crystal, space group, functional, result
β′-RuTa, -, DFT-r2SCAN, net moment 0.00 μB per atom
rhombohedral calcium zirconium nitride CaZr2N2, "R-3m, No. 166", DFT-r2SCAN, density 5.29 g/cm³; cohesive energy 5.97 eV/atom; states at Fermi level 0.448 per eV per atom
tetragonal thallium silver fluoride TlAgF6, "P4/mnc, No. 128", DFT-r2SCAN, density 6.49 g/cm³; energy above competing phases 25 meV/atom; cohesive energy 2.84 eV/atom
orthorhombic CrYO2S, "Imma, No. 74", DFT-r2SCAN, energy of formation -2.53 eV per atom